DFT results

- aqueous conversion of [Cd(C2H3O2)(OH)(H2O)3] (distorted trigonal bipyramidal, singlet, ligand bound by 1 carboxyl O) to [Cd(C2H3O2)(OH)(H2O)] (tetrahedral, singlet, ligand bound by 2 carboxyl O), balanced by liquid water; ligand, in any protonation state: acetate: ωB97M-V/SMD//B3LYP-D4 with no outer waters (remark: not checked against measurements) standard Gibbs energy change at 25 °C -0.6 kJ/mol
- scandium-doped o-Hf0.75Zr0.25O2 (Pbcn), dopant content 6.25% of cation sites, compensating oxygen-vacancy content 1.56% of oxygen sites, relaxed lattice parameters and positions (zero stress), one Hf23Zr7Sc2O63 SQS, no configurational averaging: HSE06 on r2SCAN+rVV10 geometries (remark: not checked against measurements) energy relative to the polar o-phase (Pca2_1) 26.7 meV per formula unit
- clean gold (111) surface, ordered monolayer of the phosphonic acid C7H9O3P (R-PO(OH)2 → RPO3H* + ½ H2, R = benzyl): optB88-vdW on rev-vdW-DF2 geometries (remark: not checked against measurements; without the herringbone reconstruction; a small difference, which magnifies errors) grafting energy per additional molecule between grafting densities of 3.43 and 3.92 nm⁻² (negative = favourable) -0.5 eV, grafting energy per additional molecule between grafting densities of 3.92 and 4.58 nm⁻² (negative = favourable) -1.2 eV
- substitutional Zn on the Al site at the 180° domain wall lying in the (10-10) plane of wurtzite AlN, IDB*-type inversion domain wall (zigzag), defect in the -1 charge state, areal defect density 1/185 Å⁻²: LDA on r2SCAN+rVV10 geometries (remark: not checked against measurements; uncorrected for its images' field, which can attract the wall) trapping energy of the defect at the domain wall, positive if attractive 0.050 eV, absolute energy difference between the two domains 0.000 eV
- restructured bare (001) surface of monoclinic ZrO2 following uptake of 8.4 HBr per nm², reaction HBr(g) → HBr(surface, split or whole), 1.07 nm² surface cell: HSE06//r2SCAN+rVV10 (remark: not checked against measurements; a rebuilt layer, which a real surface needn't reach) avg. reaction energy, zero to current coverage -1.10 eV, mean reaction energy between 5.6 nm⁻² and this coverage -0.72 eV
- α-cristobalite SiO2(101) with 4.9 single silanols per nm², band of the O-H stretch of OH bonded to Ga and Si (one mode per cell) at the reacting site after the step Ga-O-H* + HfCl4 → Ga-O-HfCl3* + HCl (earlier: GaMe3 binds at O-H and loses Me as CH4, then H2O replaces the grafted group's Me with OH, releasing CH4 (twice)), 1.6 nm² cell: PBEsol (remark: not checked against measurements; another conformer than in r2SCAN+rVV10; the product may have lower forms) per-cell infrared absorption intensity for light polarized normal to the surface 31 km/mol
- Ir(111), with a quarter layer of O in fcc hollows (2×2), band of the C-C stretch of CH2 bonded to C and Ir (one mode per cell) at the reacting site after the step Ru(EtCp)2 → C14H17Ru* + H* (Ru(EtCp)2 dissociates at a C-H bond of an ethyl's CH3), 1.0 nm² cell: PBEsol (remark: the product may have lower forms) average length of the stretching bonds 1.518 angstrom
- Pd2Si [No. 189], dissolved Na, rich limits from the elemental reference phases or the onset of spontaneous vacancy formation, neglecting secondary compound phases: r2SCAN (remark: not checked against measurements) equilibrium interstitial diffusion activation energy Q in the Pd-rich limit, measured from its lowest-energy site 3.97 eV, equilibrium interstitial diffusion activation energy Q in the Si-rich limit, measured from its lowest-energy site 3.77 eV